DFT results

bare GaAs(110), surface Ga atom (bonded to 3 As, and to C of the adsorbate; 0.3 Å below the adsorbate-free surface's top heavy atom) beside intact adsorbed Pt(MeCp)Me3, coverage 0.74 per nm² | r2SCAN+rVV10 (remark: partly dissociated, with a bond stretched by over 18%) | shortest bond length Ga-As: 2.46 Å | longest bond length Ga-As: 2.49 Å | bond length Ga-C (to the adsorbate): 2.15 Å